DFT results

We ran HSE06-D3(BJ)//r²SCAN+rVV10 on the reaction C8H18O3P* + H2 → OctPO3H2 + H* at a full inhibitor layer of octylphosphonic acid (bound by OctPO3H2 + OH* → PC8H18O3* + H2O; 0.7 per nm²) on methyl-terminated amorphous SiO2 with residual OH (2.8 Si-CH3 and 1.4 OH per nm²), a model of SiOCH (1.45 nm² supercell) (remark: r2SCAN+rVV10 missed its lab check on layers' densities and losses; one patch of a glass that a learned potential made; the slab may have a lower form) and found that its ΔEr for forming the adsorbed products from the non-interacting reactants is 0.85 eV, its net reaction energy with reactants and products at infinite separation is 1.75 eV and its byproduct desorption energy, E_des is 0.91 eV.

When the elementary step CH2CH* + O* → C2H2* + OH* on Ru(10-11) is calculated with r²SCAN+rVV10//rev-vdW-DF2 (remark: not checked against measurements), the ΔE of reaction with adsorbates at infinite separation is -0.17 eV.

When the reaction AlH2(iPr-amd)* → AlH(iPr-amd)* + H* on Cu(111) (iPr-amd: N,N'-diisopropylacetamidinate) is calculated with optB88-vdW//rev-vdW-DF2 (remark: this method puts whole depositions too far uphill), the ΔE of reaction with adsorbates at infinite separation is -0.32 eV.

When the reaction [C6H6N]* + MoOCl4 → Cl* + [C6H6N]MoOCl3* at a full inhibitor layer of aniline (bound by aniline → C6H6N* + ½ H2; 2.6 per nm²) on pristine Mo(110) (1.54 nm² supercell) is calculated with optB88-vdW//r²SCAN+rVV10 (remark: not checked against measurements), the ΔEr for forming the adsorbed products from the non-interacting reactants is -1.70 eV.

When the ligand dissociation step on Ir(211) (SiH2OC(CF3)(CHC(CF3)(O))* → hfac* + SiH2*) (hfac: hexafluoroacetylacetonate) is calculated with rev-vdW-DF2 (remark: not checked against measurements; a pose with a barely broken bond is lower), the ΔE of reaction with adsorbates at infinite separation is -0.06 eV.

When the reaction Al(EtCp)Cl2* → AlCl2* + (EtCp)* on Al/Ni-terminated NiAl(110) is calculated with r²SCAN+rVV10//rev-vdW-DF2 (remark: this method puts whole depositions too far uphill), the ΔE of reaction with adsorbates at infinite separation is -0.18 eV.

When the reaction CH3* + H* → CH4(g) (recombinative desorption) at two neighbouring rebonded atoms at a step's foot (Si-CH3 and Si-H) on otherwise chlorine-terminated Si(001) 2x1 surface with rebonded SB-type steps (4.73 nm² surface cell) is calculated with HSE06-D3(BJ)//r²SCAN+rVV10 (remark: not checked against measurements; a state with two lone dangling bonds may have a lower, spin-polarized form), the energy change of reaction, final state = separated products is 2.22 eV, the surface reaction energy excluding product desorption is 2.05 eV and the E_des (product) is 0.17 eV.

We ran RPBE//rev-vdW-DF2 on the reaction SiHF2* → SiF2* + H* on Rh(211) (remark: not checked against measurements) and found that its ΔE of reaction with adsorbates at infinite separation is -1.05 eV.

We ran ωB97M-V//r²SCAN+rVV10 on the reaction N-H* + SiH2(NEt2)2 → N-SiH(NEt2)2* + H2 (SiH2(NEt2)2 = bis(diethylamino)silane) on amorphous Si3N4 with surface densities of 4.3 NH2 and 4.3 NH per nm² (2.33 nm² supercell) (remark: not checked against measurements; its edge-sharing tetrahedra may be unusually reactive; one patch of a glass that a learned potential made; the slab has a lower form) and found that its ΔEr for forming the adsorbed products from the non-interacting reactants is -1.07 eV, its net reaction energy with reactants and products at infinite separation is -0.95 eV, its E(separated products) − E(separated reactants), with the surface annealed is -1.50 eV and its byproduct desorption energy, E_des is 0.12 eV.

When the reaction CH3CH2CH2* → CH3CHCH2* + H* on Si-terminated C49-TiSi2(021) (axes a < c < b) is calculated with rev-vdW-DF2 (remark: not checked against measurements), the ΔE of reaction with adsorbates at infinite separation is 0.35 eV.